Computed values

- TiV3Pd8 (C2/m): optPBE-vdW (remark: doubtful: it includes the strain energy of another functional's geometry) formation energy per atom -0.35 eV/atom